{"compound": "reaction CuCl* + Al* → AlCl* + Cu* on Al/Cu-terminated η2-CuAl(001) (axes b < c < a)", "method": "optB88-vdW//rev-vdW-DF2", "remark": "this method puts whole depositions too far uphill", "surface reaction energy ΔE, each adsorbate in its own cell [eV]": 0.30}
{"compound": "the reaction SiHCl3* → SiCl3* + H* on Ni/Si-terminated NiSi(010) (axes b < a < c)", "method": "RPBE//rev-vdW-DF2", "remark": "not checked against measurements", "surface reaction energy ΔE, each adsorbate in its own cell [eV]": -0.63}
{"compound": "Co(CH2CHCH2)(CO)2(a) → Co(CH2CHCH2)(CO)(a) + CO(a), CoSi2(110), Co/Si termination", "method": "rev-vdW-DF2", "remark": "this method puts whole depositions too far uphill", "surface reaction energy ΔE, each adsorbate in its own cell [eV]": -0.31}
{"compound": "Ru(CH3CH(CH2)CH3)F4* ⟶ Ru(CH3C(CH2)CH3)F4* + H* on the (110) surface of RuAl terminated by Al and Ru", "method": "rev-vdW-DF2", "remark": "this method puts whole depositions too far uphill", "surface reaction energy ΔE, each adsorbate in its own cell [eV]": -0.57}
{"compound": "NH3* dissociation to NH2* + H* on I/Mo(321) with 6.3 I atoms/nm²", "system": "simulation cell of 1.11 nm² in the surface plane", "method": "RPBE//rev-vdW-DF2", "remark": "not checked against measurements", "surface reaction energy ΔE, each adsorbate in its own cell [eV]": -0.52}
{"compound": "the reaction CH3C(CH3)OH* → CH3C(CH3)O* + H* on Pt(111)", "method": "optB88-vdW//rev-vdW-DF2", "remark": "not checked against measurements", "surface reaction energy ΔE, each adsorbate in its own cell [eV]": 0.19}
{"compound": "reaction Zr(CH3CH(CH2)CH3)F3* → Zr(CH3C(CH2)CH3)F3* + H* on Al-terminated D023-ZrAl3(110)", "method": "rev-vdW-DF2", "remark": "this method puts whole depositions too far uphill", "surface reaction energy ΔE, each adsorbate in its own cell [eV]": 0.10}
{"compound": "CH3N(C)CHCHO* → CH3N(C)CHCO* + H* on Co(0001)", "method": "r2SCAN+rVV10//rev-vdW-DF2", "remark": "not checked against measurements", "surface reaction energy ΔE, each adsorbate in its own cell [eV]": -0.31}